Crystal  Symmetry  Case  Functional  Result
Sn3SSe3Te2  P3m1  -  r2SCAN+D3(BJ)  formation energy per atom -0.32 eV/atom
Zn6Cu4PtPd  I4/mmm  -  r2SCAN+rVV10  atomic volume 12.8 Å³ per atom
Co8Mn4VTa3  Pm-3m  +1.5% biaxial strain in the (111) plane  PBEsol  atomic volume 12.6 Å³ per atom
V5Se4  I4/m  at 12 GPa  PBEsol+DMFT  maximum dynamically screened moment of a d shell in the paramagnetic state 0.245 μB; largest instantaneous d-shell magnetic moment 1.871 μB; quasiparticle mass renormalisation 1.320